At the r2SCAN+rVV10 level, Cs2NiAl4Si2 (I4/mmm) shows a weighted surface energy of the Wulff shape of 0.25 J/m^2, an area fraction of the dominant facet family in the Wulff shape of 77 %, an equilibrium crystal shape (ECS) flatness of 5.94, an elongation of the Wulff shape of 1, a sphericity of the Wulff shape of 0.56 and an E_form (5 nm NP) of -0.161 eV/atom. According to DFT-r2SCAN, YCu2Al5 (Immm) has a G-modulus of 66 GPa and an elastic modulus of 163 GPa. At the r2SCAN+U level, LuY8Mn7O24 (P-1) shows a net magnetic moment μ of 0.70 μB/atom. At the r2SCAN+U level, Ba3NiO4 (R-3) shows a net magnetic moment μ of 0.00 μB/atom. At the r2SCAN+DMFT at 600 K with a fixed double counting level, LaNi₄Ru (Cmmm, orthorhombic) (double counting: fixed, kelvin: 600) shows a minimum of the magnetic-ion character at the VBM and at the CBM (DMFT, 0 if gapless or if the gap is set by a wide band) of 0.00 %. In experiments on Cs2Ge2Se5 (monoclinic), the density is 4.26 g/cm³ (calculated from X-ray cell). According to r2SCAN+rVV10, Cs₂Ge₂Se₅ (I4̄2m, tetragonal) has a density of 4.16 g cm⁻³, a decomposition energy ΔEd (compound minus competing phases) of 29 meV atom⁻¹ and a cohesive energy of 3.39 eV/atom. According to DFT-HSE06, Ga₈Al₇BiAs₁₆ (I4̄2m, tetragonal) has a formation energy from the elements of -0.44 eV/atom. At the DFT-PBEsol level, the (011) surface of MoOsB₂ (Imm2, orthorhombic) shows a surface energy per unit area of 3.16 J/m^2. At the DFT-r2SCAN level, Li₃Ga₄SbTe₆ (R3, rhombohedral) shows a G-modulus of 17 GPa and an elastic modulus of 44 GPa. According to DFT-r2SCAN, Pd₄GaAl₄ (P4̄c2, tetragonal) has a calculated band gap of 0.00 eV. According to r2SCAN+rVV10, La₅Ga₁₂ (R3̄m, rhombohedral) has a formation energy from the elements of -0.70 eV/atom. At the DFT-r2SCAN level, ordered Sr₀.₅Ca₀.₅Er₃Ir₇Si₇ (Pmm2, orthorhombic) shows a formation energy from the elements of -1.10 eV/atom. According to DFT-r2SCAN, hexagonal Laves phase HfAl₂ has a formation energy from the elements of -0.52 eV/atom. At the DFT-r2SCAN level, Pd₂AlO₆ (P2/m, monoclinic) shows a bulk modulus of 202 GPa. According to r2SCAN+rVV10, LiSr2AsSe (P63/mmc) has a calculated band gap of 1.69 eV. At the r2SCAN+U+rVV10 level, the (40-1) surface of Mn(H2PO3)(H2PO2) (Cc) shows a surface energy per unit area of 0.23 J/m^2. At the r2SCAN+rVV10 level, the (010) surface of K₂PbSnCl₆ (P2₁/c, monoclinic) shows a surface energy per unit area of 0.21 J/m^2. At the DFT-r2SCAN level, KPbBiTeO₆ (P2, monoclinic) shows an average volume per atom of 15.0 Å³ per atom. At the r2SCAN+rVV10 level, PbTi₂O₆ (Pbcn, orthorhombic) shows a density of 6.60 g cm⁻³, a decomposition energy ΔEd (compound minus competing phases) of 5 meV atom⁻¹ and a cohesive energy of 5.93 eV/atom. According to r2SCAN+rVV10, Ge₂SiO₆ (Ibam, orthorhombic) has a density of 3.42 g cm⁻³, a decomposition energy ΔEd (compound minus competing phases) of 116 meV atom⁻¹ and a cohesive energy of 5.51 eV/atom. At the r2SCAN+rVV10 level, Cs₂Na (P6₃/mmc, hexagonal) shows a site magnetic moment (max.) of 0.12 μB, a magnetization of 0.00 T, a Fermi-level spin polarization magnitude of 38 % and an E(lowest non-FM order) − E(FM) of 54.2 meV per magnetic atom. At the DFT-r2SCAN level, TlMg₅Cd₂InSe₈ (P2/m, monoclinic) shows a bulk modulus of 45 GPa. According to r2SCAN+rVV10, Be₃TeSe₂ (Cc, monoclinic) has a bulk modulus of 73 GPa. According to DFT-r2SCAN, the (211) surface of B2 iron rhodium (Pm3̄m, cubic) has a work function φ of 4.28 eV.